Formula & System & Functional & Remark & E$_b$,p (classical, CC diagram, q = -1 before capture) [eV] & Marcus barrier for valence-band hole capture by the -1 charge state [eV] \\
\hline
m-O$_2$Zr & interstitial F, N↑ − N↓ equivalent to 1 μB at q = 0 and 0 μB at q = -1, higher-lying local minimum at q = 0 & HSE & the host also self-traps holes; from an extrapolated curve; such barriers missed their lab check, and real ones can be far lower & 0.01 & 0.01 \\